AlGaAs (Al content 37.5%)/AlAs heterojunction, (001) orientation, at the in-plane lattice constant of GaAs
functional: HSE06 + spin-orbit coupling
electron barrier from the first layer into the second: -0.210 eV
hole barrier from the first layer into the second: 0.369 eV
theoretical first layer's gap: 1.812 eV
theoretical second layer's gap: 1.971 eV

CdS0.4375Se0.3125Te0.25/GaSb heterojunction, (110) orientation, at the in-plane lattice constant of GaSb
functional: HSE06 + spin-orbit coupling
remark: this method failed a lab check: barrier for electrons
electron barrier from the first layer into the second: 0.568 eV

InP/In0.625Ga0.375As0.625P0.375 heterojunction, (001) orientation, at the in-plane lattice constant of InP
functional: HSE06 + spin-orbit coupling
electron barrier from the first layer into the second: -0.190 eV
hole barrier from the first layer into the second: -0.323 eV
theoretical first layer's gap: 1.384 eV
theoretical second layer's gap: 0.871 eV

In0.4375Ga0.5625As0.75P0.25/In0.1875Al0.75Ga0.0625As on InP(001)
functional: HSE06 + spin-orbit coupling
electron barrier from the first layer into the second: 0.620 eV
hole barrier from the first layer into the second: 0.287 eV
theoretical first layer's gap: 0.808 eV
theoretical second layer's gap: 1.716 eV

AlGaAs (Al content 50%)/AlAsP (P content 25%) heterojunction, (001) orientation, at the in-plane lattice constant of Al0.5Ga0.5As
functional: HSE06 + spin-orbit coupling
electron barrier from the first layer into the second: -0.393 eV
hole barrier from the first layer into the second: 0.368 eV
theoretical first layer's gap: 1.955 eV
theoretical second layer's gap: 1.930 eV

In0.5Al0.5As0.9375Sb0.0625/In0.4375Ga0.5625As0.9375Sb0.0625 heterojunction, (001) orientation, at the in-plane lattice constant of In0.625Ga0.375As
functional: HSE06 + spin-orbit coupling
electron barrier from the first layer into the second: -0.485 eV
hole barrier from the first layer into the second: -0.277 eV
theoretical first layer's gap: 1.229 eV
theoretical second layer's gap: 0.467 eV

β-(Al0.375Ga0.625)2O3/β-Al1.5In0.25Ga0.25O3 heterojunction, (−201) orientation, at the in-plane lattice constant of β-Ga2O3
functional: a dielectric-dependent hybrid + spin-orbit coupling
electron barrier from the first layer into the second: 0.444 eV
theoretical first layer's gap: 5.731 eV
theoretical second layer's gap: 6.254 eV

InAlSb (In content 6.25%)/InAs heterojunction, (001) orientation, at the in-plane lattice constant of GaSb
functional: HSE06 + spin-orbit coupling
electron barrier from the first layer into the second: -1.394 eV
hole barrier from the first layer into the second: 0.254 eV
theoretical first layer's gap: 1.402 eV
theoretical second layer's gap: 0.263 eV

GaSb/InAlSb (In content 25%) heterojunction, (001) orientation, at the in-plane lattice constant of GaSb
functional: HSE06 + spin-orbit coupling
electron barrier from the first layer into the second: 0.435 eV
hole barrier from the first layer into the second: 0.239 eV
theoretical first layer's gap: 0.589 eV
theoretical second layer's gap: 1.262 eV

GaAs/AlPSb (Sb content 25%) heterojunction, (110) orientation, at the in-plane lattice constant of GaAs
functional: HSE06 + spin-orbit coupling
electron barrier from the first layer into the second: -0.131 eV
hole barrier from the first layer into the second: 0.367 eV
theoretical first layer's gap: 1.304 eV
theoretical second layer's gap: 1.540 eV

AlGaSb (Al content 68.75%)/InAs heterojunction, (001) orientation, at the in-plane lattice constant of InAs
functional: HSE06 + spin-orbit coupling
electron barrier from the first layer into the second: -1.361 eV
hole barrier from the first layer into the second: 0.363 eV
theoretical first layer's gap: 1.298 eV
theoretical second layer's gap: 0.300 eV

ZnSe0.125Te0.875/ZnTe on ZnTe(110)
functional: HSE06 + spin-orbit coupling
electron barrier from the first layer into the second: 0.234 eV
hole barrier from the first layer into the second: -0.039 eV
theoretical first layer's gap: 1.794 eV
theoretical second layer's gap: 1.989 eV